DFT results

[HSE06 hybrid DFT] monoclinic ordered CuIn0.5Al0.5SSe (#5), (100) surface plane, 11.0 Å slab: specific surface energy = 0.87 J m⁻²